First-principles data

Compound; Space group; System; Theory; Workfunction [eV]
SnSi2C3 (100) surface; Imm2, orthorhombic; 4.9 Å film; DFT (LDA); 5.0